Relaxed structures from a DFT study of interstitial Ag in Ge4SeS3 (P-1)

They can include metastable forms and reference structures, such as a clean host or a free molecule. Learned potentials proposed many of the starting structures, and made any amorphous part.

A periodic cell (72 Ge, 54 S and 18 Se atoms), relaxed in r2SCAN+rVV10:
144
Lattice="6.8548 8.5378 -10.6638 6.9353 8.5062 10.6651 10.3842 -8.4173 -10.6642" pbc="T T T"
Ge 14.554 1.176 -17.377
Ge 14.257 -0.904 -14.624
Ge 16.489 1.859 -14.615
Ge 13.082 4.745 -14.628
Ge 18.854 4.777 -14.627
Se 13.224 2.218 -14.397
S 16.628 -0.545 -14.323
S 15.453 5.105 -14.323
S 21.225 5.139 -14.326
S 13.764 -0.589 -12.255
S 12.588 5.061 -12.259
S 18.363 5.091 -12.257
S 11.483 -3.415 -12.245
S 10.307 2.237 -12.25
S 16.08 2.266 -12.248
Ge 11.375 -0.992 -11.963
Ge 10.2 4.659 -11.969
Ge 15.975 4.688 -11.964
Ge 13.705 1.828 -11.908
Ge 12.53 7.476 -11.906
Ge 18.303 7.507 -11.905
Ge 10.483 -7.33 -9.42
Ge 12.814 -4.513 -9.36
Ge 9.307 -1.679 -9.418
Ge 15.08 -1.648 -9.422
Ge 11.638 1.141 -9.361
Ge 17.407 1.172 -9.362
Ge 8.132 3.974 -9.422
Ge 13.904 4.004 -9.42
Ge 19.677 4.033 -9.421
Ge 10.46 6.792 -9.362
Ge 16.229 6.826 -9.364
Ge 22.004 6.855 -9.364
S 10.425 -4.914 -9.071
S 12.706 -2.089 -9.08
S 9.25 0.738 -9.071
S 15.019 0.769 -9.072
S 11.529 3.564 -9.079
S 17.302 3.595 -9.08
S 8.071 6.39 -9.072
S 13.842 6.421 -9.072
S 19.617 6.45 -9.073
S 10.351 9.215 -9.079
S 16.124 9.248 -9.08
S 21.897 9.277 -9.079
S 7.562 -4.957 -7.002
S 6.385 0.696 -7.005
S 12.159 0.723 -7.003
S 5.206 6.346 -7.006
S 10.98 6.375 -7.003
S 16.752 6.407 -7.005
Se 9.79 -2.072 -6.931
Se 15.561 -2.04 -6.932
Se 8.613 3.581 -6.933
Se 14.384 3.612 -6.932
Se 7.434 9.231 -6.931
Se 13.206 9.265 -6.933
Se 18.98 9.294 -6.932
Ge 9.935 -4.599 -6.702
Ge 6.523 -1.707 -6.711
Ge 12.298 -1.682 -6.713
Ge 8.757 1.055 -6.703
Ge 14.529 1.084 -6.703
Ge 5.347 3.942 -6.716
Ge 11.121 3.972 -6.712
Ge 16.892 4.005 -6.713
Ge 7.577 6.704 -6.704
Ge 13.351 6.738 -6.703
Ge 19.124 6.766 -6.704
Ge 9.942 9.621 -6.711
Ge 15.714 9.656 -6.713
Ge 8.46 -1.029 -3.95
Ge 14.232 -0.994 -3.952
Ge 5.051 1.86 -3.959
Ge 10.824 1.889 -3.96
Ge 16.597 1.923 -3.959
Ge 7.282 4.622 -3.95
Ge 13.053 4.655 -3.951
Ge 9.645 7.543 -3.96
Ge 15.417 7.572 -3.96
Ge 17.651 10.333 -3.952
Ge 14.239 13.226 -3.961
Ge 18.827 4.685 -3.947
Ge 11.876 10.308 -3.949
Se 5.194 -0.667 -3.73
Se 10.968 -0.638 -3.73
S 7.422 2.219 -3.658
S 13.194 2.251 -3.66
S 18.968 2.281 -3.657
Se 4.016 4.986 -3.73
Se 9.79 5.015 -3.731
Se 15.562 5.045 -3.73
S 12.016 7.904 -3.66
S 17.789 7.931 -3.658
Se 8.613 10.666 -3.731
Se 14.384 10.699 -3.732
S 16.612 13.584 -3.661
S 2.277 -0.65 -1.583
S 8.051 -0.621 -1.583
S 13.823 -0.588 -1.584
S 4.558 2.177 -1.59
S 10.332 2.206 -1.591
S 16.103 2.237 -1.591
S 6.873 5.032 -1.583
S 12.645 5.063 -1.584
S 9.155 7.858 -1.591
S 14.924 7.889 -1.592
S 11.468 10.716 -1.583
S 13.749 13.541 -1.592
Ge 2.17 1.772 -1.299
Ge 7.945 1.801 -1.299
Ge 13.714 1.835 -1.301
Ge 6.767 7.454 -1.301
Ge 12.536 7.486 -1.302
Ge 11.361 13.14 -1.303
Ge 4.497 4.594 -1.242
Ge 10.271 4.623 -1.243
Ge 16.042 4.653 -1.241
Ge 9.094 10.275 -1.241
Ge 14.867 10.306 -1.244
Ge 13.691 15.957 -1.243
Ge 5.871 1.12 1.242
Ge 11.644 1.15 1.243
Ge 10.469 6.799 1.245
Ge 8.199 3.938 1.301
Ge 13.974 3.967 1.306
Ge 12.799 9.619 1.3
S 5.811 3.536 1.594
S 11.586 3.566 1.596
S 8.094 6.361 1.585
S 13.867 6.39 1.587
S 10.411 9.216 1.592
S 12.692 12.042 1.582
S 2.949 3.488 3.663
S 8.721 3.522 3.66
Se 10.95 6.409 3.734
S 7.546 9.171 3.66
Se 9.774 12.058 3.731
Ge 5.32 3.85 3.964
Ge 11.092 3.882 3.965
Ge 7.685 6.768 3.952
Ge 9.917 9.531 3.961
Ge 9.62 7.45 6.715
Se 6.356 7.813 6.932

A periodic cell (1 Ag, 72 Ge, 54 S and 18 Se atoms, charge -1), relaxed in r2SCAN+rVV10:
145
Lattice="6.8548 8.5378 -10.6638 6.9353 8.5062 10.6651 10.3842 -8.4173 -10.6642" pbc="T T T"
Ge 14.567 1.189 -17.404
Ge 14.227 -0.86 -14.845
Ge 13.07 4.768 -14.661
Ge 16.493 1.882 -14.616
Ge 18.838 4.754 -14.605
Se 13.228 2.233 -14.465
Se 14.446 -3.349 -14.44
S 16.577 -0.517 -14.385
S 15.439 5.135 -14.335
S 21.207 5.149 -14.329
S 13.576 -0.504 -12.415
S 11.466 -3.371 -12.254
S 10.341 2.21 -12.292
S 16.041 2.275 -12.258
S 12.588 5.04 -12.302
S 18.348 5.095 -12.245
Ge 11.243 -0.938 -12.059
Ge 13.642 1.9 -11.978
Ge 10.224 4.635 -12.007
Ge 15.953 4.698 -11.978
Ge 12.476 7.516 -11.968
Ge 18.295 7.511 -11.905
Ge 10.506 -7.319 -9.437
Ge 9.296 -1.672 -9.417
Ge 11.638 1.135 -9.352
Ge 17.407 1.143 -9.4
Ge 8.136 3.981 -9.439
Ge 13.914 3.988 -9.434
Ge 19.691 4.014 -9.442
Ge 10.479 6.776 -9.365
Ge 16.237 6.816 -9.388
Ge 22.024 6.85 -9.384
Ge 15.021 -1.65 -9.336
Ge 12.812 9.551 -9.346
Ge 12.694 -4.404 -9.186
S 9.248 0.744 -9.076
S 14.996 0.769 -9.054
S 11.538 3.558 -9.098
S 17.31 3.579 -9.104
S 8.085 6.396 -9.076
S 13.857 6.401 -9.075
S 19.637 6.441 -9.097
S 10.403 9.191 -9.054
S 16.134 9.239 -9.083
S 21.922 9.281 -9.104
S 10.378 -4.882 -9.035
S 12.635 -2.023 -8.986
S 7.542 -4.941 -7.011
S 6.379 0.716 -7.02
S 12.135 0.775 -6.974
Se 8.618 3.596 -6.95
S 5.221 6.362 -7.022
S 11.006 6.359 -7.014
S 16.775 6.394 -7.034
Se 19.005 9.291 -6.973
Se 9.745 -2.041 -6.907
Se 14.404 3.61 -6.948
Se 7.454 9.243 -6.945
Se 13.263 9.204 -6.886
Ge 6.511 -1.688 -6.715
Ge 8.746 1.073 -6.706
Ge 14.522 1.099 -6.688
Ge 5.361 3.952 -6.723
Ge 11.129 3.959 -6.724
Ge 16.921 3.987 -6.74
Ge 7.596 6.71 -6.7
Ge 13.385 6.674 -6.69
Ge 19.143 6.761 -6.734
Ge 9.951 9.606 -6.688
Ge 15.774 9.63 -6.711
Ge 9.888 -4.567 -6.645
Ge 12.234 -1.614 -6.617
Ge 5.045 1.835 -3.971
Ge 16.617 1.935 -3.967
Ge 15.383 7.57 -4.003
Ge 11.93 10.285 -3.968
Ge 17.653 10.336 -4.003
Ge 14.256 13.206 -3.99
Ge 8.429 -0.994 -3.935
Ge 14.205 -0.979 -3.947
Ge 10.799 1.914 -3.937
Ge 7.341 4.656 -3.892
Ge 13.049 4.674 -3.939
Ge 18.858 4.697 -3.924
Ge 9.763 7.56 -3.941
Se 5.213 -0.738 -3.83
Se 16.717 -0.604 -3.756
Se 9.89 5.008 -3.82
Se 15.574 5.046 -3.776
S 17.758 7.93 -3.755
Se 14.422 10.695 -3.76
Se 10.944 -0.622 -3.719
S 7.43 2.221 -3.694
S 13.176 2.262 -3.656
S 18.99 2.277 -3.685
S 12.159 7.885 -3.735
Se 8.617 10.645 -3.718
S 16.627 13.528 -3.715
S 2.247 -0.781 -1.639
S 8.007 -0.589 -1.586
S 13.817 -0.578 -1.584
S 4.589 1.786 -1.645
S 10.29 2.248 -1.585
S 16.11 2.259 -1.603
S 7.212 5.002 -1.562
S 12.673 5.087 -1.596
S 9.47 7.836 -1.614
S 14.963 7.885 -1.629
S 11.534 10.728 -1.609
S 13.743 13.523 -1.622
Ge 2.239 1.646 -1.356
Ge 4.73 5.708 -1.391
Ge 6.603 7.385 -1.378
Ge 12.525 7.506 -1.35
Ge 7.887 1.858 -1.341
Ge 13.723 1.854 -1.312
Ge 10.229 4.69 -1.314
Ge 16.035 4.687 -1.295
Ge 14.904 10.276 -1.272
Ge 11.366 13.122 -1.32
Ge 13.686 15.921 -1.286
Ge 9.185 10.147 -1.248
Ag 4.197 3.682 -0.1
Ge 11.648 1.167 1.207
Ge 10.465 6.811 1.198
Ge 8.286 3.926 1.308
Ge 13.977 3.991 1.282
Ge 12.803 9.629 1.28
S 11.6 3.571 1.592
S 8.092 6.346 1.578
S 13.858 6.405 1.578
S 10.417 9.226 1.584
S 12.695 12.054 1.565
S 5.947 3.422 1.745
S 7.558 9.155 3.648
S 2.937 3.509 3.749
S 8.778 3.502 3.672
Se 10.948 6.408 3.698
Se 9.786 12.064 3.719
Se 5.187 6.36 3.777
Ge 7.72 6.759 3.942
Ge 11.138 3.888 3.972
Ge 9.923 9.533 3.962
Ge 5.305 3.849 4.089
Ge 9.635 7.388 6.658

A periodic cell (1 Ag, 72 Ge, 54 S and 18 Se atoms, atomic moments summing to 0.6 μB), relaxed in r2SCAN+rVV10:
145
Lattice="6.8548 8.5378 -10.6638 6.9353 8.5062 10.6651 10.3842 -8.4173 -10.6642" pbc="T T T"
Ge 14.521 1.168 -17.371
Ge 14.258 -0.892 -14.652
Ge 16.48 1.859 -14.618
Ge 13.091 4.749 -14.642
Ge 18.854 4.778 -14.626
Se 13.204 2.227 -14.413
Se 18.988 2.244 -14.385
S 16.616 -0.551 -14.324
S 15.462 5.1 -14.324
S 21.227 5.139 -14.328
S 11.336 -3.283 -12.442
S 13.697 -0.564 -12.305
S 10.3 2.255 -12.27
S 12.587 5.058 -12.268
S 18.363 5.082 -12.254
S 16.069 2.255 -12.248
Ge 11.269 -0.865 -12.087
Ge 10.197 4.674 -11.973
Ge 15.972 4.68 -11.961
Ge 13.683 1.85 -11.928
Ge 12.546 7.473 -11.93
Ge 18.323 7.5 -11.9
Ag 13.099 -3.459 -10.66
Ge 10.477 -7.292 -9.377
Ge 9.346 -1.716 -9.389
Ge 15.001 -1.498 -9.357
Ge 8.157 3.965 -9.433
Ge 13.885 4.029 -9.409
Ge 19.684 4.037 -9.446
Ge 16.225 6.843 -9.368
Ge 22.001 6.87 -9.371
Ge 11.702 1.107 -9.318
Ge 17.412 1.203 -9.343
Ge 10.529 6.708 -9.332
Ge 12.612 -5.401 -9.182
S 9.296 0.705 -9.083
S 11.534 3.605 -9.072
S 17.317 3.618 -9.088
S 8.116 6.379 -9.083
S 19.62 6.443 -9.089
S 13.841 6.455 -9.058
S 16.126 9.259 -9.066
S 21.843 9.258 -9.059
S 10.221 -4.903 -9.019
S 12.636 -1.657 -9.036
S 15.046 0.906 -9.016
S 10.475 9.123 -9.015
S 7.474 -4.956 -6.956
S 6.406 0.675 -7.024
S 5.22 6.325 -7.027
S 10.992 6.368 -6.971
S 16.759 6.415 -7.012
Se 9.768 -2.065 -6.898
Se 15.53 -2.042 -6.91
S 12.137 0.828 -6.912
Se 8.638 3.559 -6.947
Se 14.395 3.677 -6.913
Se 7.464 9.189 -6.911
Se 13.236 9.27 -6.888
Se 18.96 9.296 -6.926
Ge 9.847 -4.601 -6.663
Ge 6.529 -1.729 -6.735
Ge 12.285 -1.615 -6.688
Ge 8.788 1.03 -6.728
Ge 5.376 3.922 -6.748
Ge 11.149 3.951 -6.718
Ge 16.903 4.021 -6.725
Ge 7.588 6.669 -6.721
Ge 13.363 6.738 -6.681
Ge 19.124 6.775 -6.727
Ge 15.738 9.672 -6.692
Ge 14.52 1.16 -6.647
Ge 9.979 9.522 -6.597
Ge 5.138 1.792 -4.076
Ge 18.859 4.67 -4.121
Ge 8.474 -1.035 -3.962
Ge 14.236 -0.993 -3.962
Ge 10.838 1.877 -3.973
Ge 16.582 1.933 -3.971
Ge 7.341 4.579 -4.026
Ge 13.027 4.65 -3.984
Ge 9.626 7.537 -3.952
Ge 15.349 7.61 -3.991
Ge 17.614 10.423 -3.988
Ge 14.231 13.246 -3.961
Se 4.045 4.968 -3.851
Ge 11.857 10.314 -3.944
Se 5.22 -0.717 -3.771
Se 15.521 5.076 -3.765
Se 10.981 -0.651 -3.724
Se 16.744 -0.589 -3.729
S 7.491 2.182 -3.705
S 13.207 2.252 -3.664
S 18.972 2.293 -3.721
Se 9.818 5.009 -3.742
S 11.993 7.909 -3.653
S 17.728 8.011 -3.748
Se 14.367 10.714 -3.724
S 16.608 13.599 -3.672
S 4.64 2.092 -1.7
S 2.306 -0.636 -1.613
S 8.069 -0.633 -1.591
S 13.842 -0.585 -1.588
S 10.353 2.192 -1.594
S 16.111 2.265 -1.603
S 6.916 4.993 -1.633
S 12.643 5.064 -1.604
S 9.128 7.848 -1.582
S 14.917 7.897 -1.612
S 11.461 10.72 -1.584
S 13.748 13.559 -1.592
Ge 4.634 4.444 -1.464
Ge 2.219 1.775 -1.388
Ge 7.966 1.789 -1.318
Ge 13.722 1.836 -1.301
Ge 15.95 4.681 -1.286
Ge 6.74 7.444 -1.299
Ge 12.531 7.48 -1.3
Ge 11.355 13.152 -1.302
Ge 10.278 4.605 -1.243
Ge 9.084 10.274 -1.235
Ge 14.866 10.316 -1.241
Ge 13.708 15.978 -1.239
Ge 11.648 1.154 1.243
Ge 10.457 6.782 1.228
Ge 5.965 1.073 1.293
Ge 8.199 3.921 1.315
Ge 13.975 3.949 1.336
Ge 12.814 9.607 1.286
S 5.82 3.5 1.577
S 11.568 3.563 1.591
S 8.079 6.349 1.573
S 13.884 6.373 1.573
S 10.422 9.205 1.573
S 12.712 12.033 1.554
S 2.947 3.378 3.733
S 8.715 3.531 3.673
Se 10.944 6.415 3.717
S 7.568 9.175 3.663
Se 9.8 12.05 3.7
Ge 5.335 3.837 3.929
Ge 7.662 6.765 3.936
Ge 9.941 9.52 3.938
Ge 11.089 3.893 3.956
Ge 9.63 7.453 6.681

A periodic cell (1 Ag, 32 Ge, 24 S and 8 Se atoms, charge +1), relaxed in r2SCAN+rVV10:
65
Lattice="2.3529 -11.3034 -0.0003 -11.5463 -0.0593 -0.0006 -3.515 2.8268 -10.6645" pbc="T T T"
Ge -4.629 -4.563 -9.718
Ge -12.537 -7.563 -9.45
Ge -10.346 -4.592 -9.514
Ge -8.199 -1.681 -9.525
Ge -6.85 -7.481 -9.434
Ge -2.321 -1.783 -9.406
Ge -5.702 0.925 -9.373
Ge -11.502 0.97 -9.346
S -3.376 -7.979 -9.181
S -12.645 -5.115 -9.17
S -7.012 -5.021 -9.236
S -9.215 -7.904 -9.096
S -10.543 -2.189 -9.088
S -4.713 -2.217 -9.097
S -13.904 0.575 -9.058
S -8.139 0.709 -9.087
S -3.759 -5.215 -7.38
S -9.848 -5.05 -7.105
Se -6.3 -7.783 -6.951
Ge -7.622 -4.506 -6.976
Se -7.708 -2.05 -7.028
S -10.987 0.616 -6.99
S -5.206 0.577 -6.994
Se -0.559 -7.82 -6.932
Ge -3.723 -7.57 -6.852
Se -1.849 -2.181 -6.915
Ge -1.497 -4.695 -6.802
Ge -9.586 -7.47 -6.742
Ge -10.882 -1.789 -6.686
Ge -5.163 -1.838 -6.714
Ge -2.818 0.94 -6.683
Ge -8.597 0.992 -6.706
Ag -5.499 -4.8 -5.814
Ge -9.911 -9.557 -3.974
Ge -4.162 -9.518 -3.993
Ge -1.934 -6.76 -3.977
Ge -8.922 -1.125 -3.953
Ge -7.706 -6.75 -3.897
Ge -11.148 -3.906 -3.925
Ge -3.126 -1.113 -3.911
Se -6.394 -0.759 -3.76
S -1.778 -9.159 -3.703
Se -10.976 -6.435 -3.75
Se -12.161 -0.785 -3.72
S -7.543 -9.164 -3.643
Ge -5.325 -3.755 -3.557
S -8.772 -3.526 -3.65
Se -5.218 -6.361 -3.546
S -2.979 -3.498 -3.478
S -4.606 -9.24 -1.601
S 1.134 -9.163 -1.618
S -2.269 -6.36 -1.559
S -9.277 -0.709 -1.579
S -3.548 -0.642 -1.569
S -8.151 -6.326 -1.536
S -0.013 -3.511 -1.544
Ge -1.261 -9.538 -1.353
Ge -7.003 -9.593 -1.307
Ge 1.041 -6.761 -1.258
Ge -8.362 -3.904 -1.269
S -5.92 -3.439 -1.345
Ge -11.648 -1.142 -1.225
Ge -5.941 -0.969 -1.227
Ge -4.613 -6.85 -1.065
Ge -2.371 -3.942 -1.148

A periodic cell (1 Ag, 72 Ge, 54 S and 18 Se atoms, charge -1), relaxed in r2SCAN+rVV10:
145
Lattice="6.8548 8.5378 -10.6638 6.9353 8.5062 10.6651 10.3842 -8.4173 -10.6642" pbc="T T T"
Ge 14.797 0.72 -17.43
Ge 15.967 3.017 -17.342
Ge 14.258 -0.894 -14.61
Ge 13.049 4.758 -14.574
Ge 16.515 1.844 -14.538
Se 14.373 -3.426 -14.371
Se 13.227 2.228 -14.383
Ge 18.936 4.694 -14.372
S 16.635 -0.561 -14.279
S 15.408 5.126 -14.252
S 21.245 5.112 -14.239
S 11.457 -3.406 -12.208
S 13.747 -0.572 -12.227
S 10.303 2.249 -12.241
S 16.054 2.288 -12.202
S 12.563 5.077 -12.216
S 18.344 5.101 -12.14
Ge 11.357 -0.976 -11.938
Ge 13.669 1.842 -11.894
Ge 10.176 4.661 -11.941
Ge 15.92 4.702 -11.913
Ge 12.518 7.502 -11.88
Ge 18.3 7.555 -11.882
Ge 10.526 -7.385 -9.502
Ge 12.602 -4.51 -9.356
Ge 15.007 -1.652 -9.397
Ge 9.294 -1.644 -9.379
Ge 11.607 1.214 -9.386
Ge 8.172 3.945 -9.437
Ge 13.913 4.037 -9.405
Ge 19.702 4.001 -9.367
Ge 22.08 6.708 -9.379
Ge 10.492 6.8 -9.375
Ge 17.408 1.152 -9.323
Ge 16.262 6.839 -9.339
S 12.623 -2.06 -9.067
S 9.227 0.807 -9.104
S 11.533 3.641 -9.106
S 17.325 3.58 -9.056
S 8.115 6.367 -9.106
S 13.872 6.45 -9.051
S 21.986 9.105 -9.124
S 10.367 9.225 -9.094
S 16.142 9.25 -9.067
S 10.227 -5.054 -9.041
S 15.013 0.78 -9.045
S 19.679 6.42 -9.048
S 6.366 0.764 -6.999
S 12.148 0.886 -7.03
S 5.304 6.207 -7.015
S 10.989 6.416 -7.01
S 16.8 6.432 -6.995
Se 7.506 9.104 -6.977
Se 19.116 9.356 -6.953
S 7.044 -4.447 -6.872
Se 15.527 -2.041 -6.911
Se 9.706 -1.865 -6.906
Se 8.625 3.602 -6.944
Se 14.423 3.653 -6.92
Se 13.221 9.272 -6.93
Ge 5.449 3.797 -6.772
Ge 6.634 -1.808 -6.727
Ge 12.187 -1.511 -6.723
Ge 8.732 1.034 -6.706
Ge 14.513 1.134 -6.694
Ge 11.123 4.003 -6.728
Ge 16.936 4.03 -6.699
Ge 7.66 6.577 -6.728
Ge 13.356 6.759 -6.69
Ge 19.178 6.839 -6.699
Ge 9.968 9.594 -6.728
Ge 15.725 9.682 -6.707
Ag 10.944 -4.007 -5.929
Ge 5.041 1.855 -3.959
Ge 10.819 1.866 -3.972
Ge 16.582 1.912 -3.96
Ge 15.422 7.554 -3.958
Ge 17.653 10.332 -3.953
Ge 14.24 13.198 -3.954
Ge 8.435 -1.018 -3.934
Ge 14.207 -1.006 -3.924
Ge 7.259 4.623 -3.933
Ge 13.045 4.645 -3.929
Ge 18.799 4.7 -3.919
Ge 9.644 7.522 -3.933
Ge 11.878 10.277 -3.926
Se 5.173 -0.662 -3.698
Se 10.961 -0.663 -3.717
Se 16.721 -0.622 -3.714
S 13.187 2.235 -3.652
S 18.946 2.293 -3.65
Se 9.772 4.996 -3.726
Se 15.552 5.033 -3.696
Se 14.386 10.676 -3.715
S 7.405 2.225 -3.643
S 12.017 7.873 -3.646
S 17.793 7.929 -3.648
Se 8.632 10.609 -3.59
S 16.6 13.591 -3.637
S 2.259 -0.638 -1.572
S 8.035 -0.604 -1.559
S 13.812 -0.584 -1.556
S 4.534 2.182 -1.594
S 10.323 2.187 -1.607
S 16.098 2.214 -1.596
S 6.837 5.018 -1.561
S 12.634 5.043 -1.564
S 9.166 7.779 -1.555
S 14.93 7.872 -1.599
S 13.774 13.51 -1.588
S 11.502 10.659 -1.547
Ge 2.147 1.782 -1.296
Ge 7.937 1.809 -1.287
Ge 13.71 1.841 -1.288
Ge 6.764 7.424 -1.262
Ge 12.541 7.47 -1.278
Ge 4.456 4.598 -1.229
Ge 10.263 4.606 -1.23
Ge 16.029 4.634 -1.182
Ge 14.873 10.288 -1.216
Ge 11.415 13.079 -1.209
Ge 13.691 15.935 -1.227
Ge 9.154 10.174 -1.109
Ge 5.867 1.144 1.245
Ge 11.647 1.198 1.259
Ge 8.153 3.929 1.335
Ge 10.49 6.758 1.317
Ge 12.842 9.568 1.337
Ge 13.851 4.043 1.445
S 13.821 6.502 1.521
S 12.729 12.001 1.516
S 5.737 3.552 1.603
S 11.423 3.607 1.561
S 8.089 6.35 1.602
S 10.424 9.178 1.613
S 2.869 3.464 3.643
S 8.632 3.529 3.677
S 7.55 9.157 3.685
Se 10.983 6.387 3.787
Se 9.832 12.03 3.761
Ge 5.258 3.855 3.962
Ge 11.063 3.857 3.95
Ge 7.673 6.745 3.96
Ge 9.933 9.508 3.972
Ge 9.606 7.455 6.723

A periodic cell (1 Ag, 32 Ge, 24 S and 8 Se atoms, charge -1), relaxed in r2SCAN+rVV10 with forces of up to 0.16 eV/Å left:
65
Lattice="2.3529 -11.3034 -0.0003 -11.5463 -0.0593 -0.0006 -3.515 2.8268 -10.6645" pbc="T T T"
Ge -11.702 1.154 -9.765
Ge -6.955 -7.376 -9.516
Ge -7.984 -1.868 -9.452
Ge -1.06 -7.465 -9.372
Ge -4.525 -4.66 -9.353
Ge -2.229 -1.803 -9.404
Ge -10.245 -4.709 -9.318
Ge -5.644 0.977 -9.35
S -3.441 -7.911 -9.073
S -9.326 -7.782 -9.084
S -6.942 -4.986 -9.05
S -10.348 -2.283 -9.118
S -4.587 -2.258 -9.056
S -13.972 0.549 -9.073
S -8.085 0.585 -9.118
S -12.647 -5.105 -9.023
S -11.028 0.621 -7.22
Se -6.409 -7.773 -6.994
S -3.974 -5.074 -6.992
S -5.181 0.589 -6.97
Ge -8.784 1.086 -6.958
Se -0.602 -7.832 -6.86
S -9.776 -5.059 -6.922
Se -1.708 -2.158 -6.898
Se -7.506 -2.148 -6.949
Ge -10.763 -1.726 -6.791
Ge -9.618 -7.485 -6.652
Ge -3.848 -7.479 -6.695
Ge -1.591 -4.691 -6.653
Ge -5.004 -1.813 -6.669
Ge -2.795 0.942 -6.662
Ge -7.4 -4.665 -6.637
Ge -8.499 0.523 -4.525
Ag -9.773 -1.581 -4.29
Ge -4.03 -9.543 -3.953
Ge -11.055 -4.073 -3.976
Ge -1.857 -7.068 -3.905
Ge -7.74 -6.754 -3.896
Ge -5.366 -3.908 -3.941
Ge -3.223 -1.116 -3.884
Ge -10.135 -9.566 -3.837
S -8.686 -3.785 -3.75
Se -6.106 -0.807 -3.801
Se -5.221 -6.447 -3.726
S -2.996 -3.561 -3.674
Se -10.938 -6.569 -3.64
Se -12.196 -0.767 -3.552
S -1.332 -9.382 -3.542
S -7.65 -9.147 -3.495
S -4.61 -9.25 -1.591
S -2.317 -6.447 -1.588
S -5.843 -3.574 -1.59
S -0.015 -3.58 -1.602
S -8.079 -6.364 -1.519
S -3.467 -0.813 -1.482
S 1.268 -9.222 -1.42
Ge -2.403 -3.997 -1.356
Ge -8.253 -3.928 -1.417
S -9.281 -0.723 -1.413
Ge -4.691 -6.843 -1.257
Ge -5.886 -1.136 -1.339
Ge -1.141 -9.681 -1.192
Ge -7.017 -9.648 -1.145
Ge -10.425 -6.863 -1.135
Ge -0.071 -1.145 -1.095

A periodic cell (1 Ag, 32 Ge, 24 S and 8 Se atoms, atomic moments summing to 0.5 μB), relaxed in r2SCAN+rVV10:
65
Lattice="2.3529 -11.3034 -0.0003 -11.5463 -0.0593 -0.0006 -3.515 2.8268 -10.6645" pbc="T T T"
Ge -6.808 -7.511 -9.387
Ge -1.07 -7.44 -9.418
Ge -10.25 -4.633 -9.366
Ge -7.981 -1.802 -9.432
Ge -13.563 -1.928 -9.307
Ge -11.401 0.95 -9.301
Ge -5.655 0.983 -9.323
Ge -4.389 -4.811 -9.246
S -3.439 -7.885 -9.051
S -12.649 -5.072 -9.063
S -8.053 0.615 -9.059
S -9.19 -7.918 -9.047
S -6.82 -5.086 -9.047
S -10.362 -2.234 -9.004
S -13.796 0.515 -9.044
S -4.351 -2.418 -8.826
S -9.726 -5.069 -7.017
Se -7.459 -2.181 -6.956
S -5.109 0.56 -6.96
Se -6.318 -7.844 -6.886
Se -0.549 -7.828 -6.924
S -3.902 -5.148 -6.922
S -10.897 0.565 -6.93
Se -1.635 -2.189 -6.826
Ge -3.788 -7.551 -6.661
Ge -9.581 -7.471 -6.688
Ge -7.349 -4.704 -6.698
Ge -1.502 -4.742 -6.675
Ge -8.536 0.943 -6.668
Ge -2.735 0.946 -6.691
Ge -10.674 -1.838 -6.611
Ge -4.987 -1.79 -6.493
Ge -5.474 -3.924 -4.053
Ge -3.113 -1.017 -4.122
Ge -4.158 -9.571 -4.016
Ge -1.886 -6.825 -4.004
Ge -11.14 -3.876 -3.965
Ge -8.937 -1.092 -4.001
Ge -9.984 -9.546 -3.894
Ge -7.716 -6.757 -3.904
S -3.057 -3.468 -3.871
Se -10.932 -6.425 -3.79
S -8.732 -3.499 -3.763
Se -6.389 -0.783 -3.764
S -1.766 -9.255 -3.73
Se -5.18 -6.413 -3.708
Se -12.139 -0.78 -3.689
S -7.616 -9.149 -3.595
S -4.648 -9.242 -1.622
S -2.189 -6.684 -1.593
S -8.163 -6.254 -1.563
S -5.806 -3.503 -1.589
S 0.26 -3.514 -1.574
Ge -3.394 -3.131 -1.603
S -3.567 -0.786 -1.631
S -9.247 -0.679 -1.6
S 1.02 -9.07 -1.548
Ge -8.513 -3.846 -1.365
Ge -7.026 -9.596 -1.268
Ge -1.41 -9.163 -1.323
Ge 1.032 -6.656 -1.28
Ge -5.978 -1.077 -1.258
Ge -4.573 -6.854 -1.226
Ge -11.591 -1.224 -1.201
Ag -1.814 -4.321 -0.167

A periodic cell (1 Ag, 32 Ge, 24 S and 8 Se atoms, charge +2, atomic moments summing to 0.7 μB), relaxed in r2SCAN+rVV10:
65
Lattice="2.3529 -11.3034 -0.0003 -11.5463 -0.0593 -0.0006 -3.515 2.8268 -10.6645" pbc="T T T"
Ge -2.352 -1.669 -9.699
Ge -1.096 -7.471 -9.556
Ge -6.904 -7.423 -9.502
Ge -4.499 -4.676 -9.492
Ge -10.184 -4.624 -9.458
Ge -8.052 -1.741 -9.478
Ge -11.529 1.089 -9.494
Ge -5.704 0.983 -9.413
S -12.604 -5.036 -9.308
S -3.474 -7.92 -9.18
S -9.301 -7.804 -9.174
S -4.657 -2.253 -9.186
S -10.399 -2.203 -9.162
S -13.922 0.709 -9.219
S -6.877 -5.007 -9.144
S -8.084 0.643 -9.106
S -3.868 -5.157 -7.157
Se -1.843 -1.831 -7.169
S -9.728 -5.015 -7.091
S -5.11 0.53 -7.066
S -10.955 0.685 -7.13
Se -6.414 -7.783 -7.003
Se -0.67 -7.673 -6.985
Ge -1.486 -5.165 -7.034
Se -7.533 -2.148 -7.017
Ge -3.891 -7.54 -6.808
Ge -9.655 -7.411 -6.8
Ge -7.36 -4.663 -6.785
Ge -5.016 -1.845 -6.793
Ge -10.885 -1.686 -6.828
Ge -2.735 0.837 -6.816
Ge -8.619 1.014 -6.745
Ag -1.462 -3.447 -5.191
Ge -9.966 -9.506 -3.998
Ge -4.213 -9.472 -4.023
Ge -7.679 -6.777 -4.05
Ge -1.916 -6.718 -4.01
Ge -5.45 -3.845 -3.986
Ge -9.007 -1.086 -4.002
Ge -3.304 -0.948 -3.867
Se -5.179 -6.353 -3.787
Ge -11.004 -4.038 -3.803
Se -6.486 -0.711 -3.79
S -7.571 -9.176 -3.718
S -1.819 -9.109 -3.72
Se -10.917 -6.479 -3.736
Se -12.291 -0.727 -3.748
S -8.76 -3.5 -3.635
S -3.168 -3.336 -3.429
S -4.656 -9.16 -1.641
S 1.109 -9.162 -1.613
S -8.064 -6.353 -1.647
S -2.306 -6.315 -1.641
S -5.905 -3.472 -1.62
S -9.382 -0.67 -1.649
S -3.663 -0.559 -1.558
S -0.067 -3.484 -1.545
Ge -7.06 -9.536 -1.359
Ge -1.334 -9.446 -1.338
Ge -4.692 -6.746 -1.287
Ge -8.211 -3.968 -1.255
Ge -6.039 -1.04 -1.287
Ge -0.191 -1.033 -1.28
Ge -10.414 -6.829 -1.236
Ge -2.416 -3.967 -1.092
